DFT results

[SevenNet-0 (machine-learned potential)] TiMg2O4 in C2/m: heat of formation = -2.82 eV per atom [experiment: TiMg2O4 (Fd-3m): formation enthalpy -2164 kJ/mol (298 K)]
[DFT-r2SCAN] Y3C in Immm: heat of formation = -0.29 eV per atom
[DFT-r2SCAN] ZnMg4S5 in I4/m: heat of formation = -1.49 eV per atom
[DFT (LDA)] PbHgZn2S4 in R3m: heat of formation = -0.56 eV per atom